First-principles data

We ran r2SCAN+rVV10 on a surface Ru atom (bonded to 6 Al and 4 Ru, and to 3 C of the adsorbate; 0.3 Å above the adsorbate-free surface's top heavy atom) beside reacted thiophene (rearranged) on pristine RuAl (110) facet (coverage 1.00 per nm²) (remark: other products may be lower) and found that its shortest bond length Ru-Al is 2.52 Å, its longest bond length Ru-Al is 2.81 Å, its shortest bond length Ru-Ru is 2.93 Å, its longest bond length Ru-Ru is 3.22 Å, its shortest bond length Ru-C (to the adsorbate) is 2.14 Å and its longest bond length Ru-C (to the adsorbate) is 2.42 Å.